Computed values

- rhombohedral Bi$_2$Te$_3$ (R$\bar{3}$m), selenium atom occupying a tellurium lattice site, lattice site of multiplicity 3 and Wyckoff letter a, bonded to 6 Bi, bond lengths averaging 3.27 Å: r2SCAN+rVV10 Bader charge on Se for defect charge state q = 0 -0.86 e